Simulation summary

1. In6P5As (space group Pm): PET-OMAD-S (machine-learned potential) formation energy -0.20 eV per atom
2. IrPt2PdSi4 (space group Pm): SevenNet-0 (machine-learned potential) formation energy -0.66 eV per atom
3. Sr3SnSe (space group P3m1): r2SCAN formation energy -1.04 eV per atom
4. GeO2 (space group C2/c): PBE formation energy -1.38 eV per atom; vs experiment: GeO2 (phase not stated): formation enthalpy = -580 kJ/mol (298 K)
5. SnSi2CGe2 (space group P3m1): PBEsol formation energy 0.49 eV per atom
6. NbTaTi2Si4 (space group Pmm2): PBE (remark: doubtful: it includes the strain energy of another functional's geometry) formation energy -0.41 eV per atom
7. CdMnSSe (space group Cm): PBEsol formation energy -0.47 eV per atom
8. ordered KTa₀.₅Nb₀.₅S₃ (space group P4/mmm, No. 123): LDA formation energy -1.13 eV per atom
9. CoGa₄ (space group Im3̄m, No. 229): PBE formation energy -0.12 eV per atom
10. NaAgCl₂ (space group R3m, No. 160): r²SCAN+D3(BJ) (remark: doubtful: it includes the strain energy of another functional's geometry) formation energy -1.29 eV per atom
11. Sr₂PbMoO₆ (space group Fm3̄m, No. 225): SCAN (remark: doubtful: it includes the strain energy of another functional's geometry) formation energy -2.30 eV per atom
12. chromium ditelluride (CrTe₂) (space group Pa3̄, No. 205), FM state: LAK (remark: doubtful) formation energy -0.22 eV per atom
13. CoNi₅Cu₂Al₈ (space group Cmmm, No. 65): PBE formation energy -0.55 eV per atom
14. WC2 (space group P6222): PET-MAD-S 1.6 (machine-learned potential) formation energy 1.23 eV per atom
15. HfZrNbN₃ (space group P3m1, No. 156): PBE formation energy -1.49 eV per atom
16. Li₂Be₂CTe (space group P4mm, No. 99): r²SCAN+D3(BJ) (remark: doubtful: it includes the strain energy of another functional's geometry) formation energy -0.11 eV per atom
17. Ba₂OCl₂ (space group Cmmm, No. 65): r2SCAN (remark: doubtful: it includes the strain energy of another functional's geometry) formation energy -2.75 eV per atom
18. Y₂In₃BN₆ (space group Cm, No. 8): PBE formation energy -0.39 eV per atom
19. TaPbSe₂S₂, two-dimensional crystal: r2SCAN (remark: doubtful: it includes the strain energy of another functional's geometry) formation energy -0.66 eV per atom
20. HfZrAu2Al2 (space group P-62m): PBE (remark: doubtful: it includes the strain energy of another functional's geometry) formation energy -0.60 eV per atom
21. Ru₂PtNiSi₈ (space group R3m, No. 160): r2SCAN formation energy -0.35 eV per atom
22. PtNiGeSi (space group P2₁/m, No. 11): optB88-vdW (remark: doubtful: it includes the strain energy of another functional's geometry) formation energy -0.37 eV per atom
23. SnGe3Te4 (space group Pm): LAK (remark: doubtful: it includes the strain energy of another functional's geometry) formation energy 0.05 eV per atom
24. Sc2Ge2S5 (space group P-3m1): rev-vdW-DF2 formation energy -1.26 eV per atom